Calculated properties

layered hexagonal phase of GaN with an indium cation fraction of 33.3%, constrained to stay flat, pinned to the wurtzite polymorph's (0001) surface mesh, biaxial in-plane strain of +2%, cation disorder from a single Ga₃₂In₁₆N₄₈ SQS; DFT (r2SCAN) (remark: not checked against measurements); energy difference from the wurtzite film, E − E_film(wurtzite) 423.1 meV per formula unit
unimolecular gas-phase decomposition of MgCl(SH) to MgCl + SH; CCSD(T)//ωB97X-D3(BJ) (remark: not checked against measurements); D_0 3.55 eV
amorphous InGaZnO₄ cooled from the melt at 270 K/ps, O atom (neighbours In at 2.06 Å (which has 5 O), In at 2.06 Å (5 O), In at 2.10 Å (5 O); 3.3 Å from the defect) at an O vacancy (charge 0; the missing O was bonded to 2 In and 1 Ga; nearest metals Ga at 1.6 Å, In at 1.7 Å, In at 2.5 Å, In at 3.5 Å and In at 3.5 Å), spectrum broadened by 1 eV, photon energies calibrated using the experimental ZnO peak; r2SCAN with half a core hole (remark: not checked against measurements; a learned potential made the glass); peak absorption cross section at the oxygen K edge (1st peak out of 4) 0.82 Mb; O K-edge XAS peak cross-section (peak 2 of 4) 0.79 Mb; O K-edge XANES peak cross-section (peak 3 of 4) 0.78 Mb; O K-edge XAS intensity at the top of peak 4 of 4 (as a cross section) 0.55 Mb
surface reaction SiCl_ads + H_ads → HCl_ads + Si_ads on Mo(321); RPBE//rev-vdW-DF2 (remark: the barrier may be far too high, as the path may not begin at the reactant's lowest pose; probably too high; only an estimate, as no saddle converged; the top lies below the separated reactants or products); activation energy relative to the separately adsorbed reactants 1.45 eV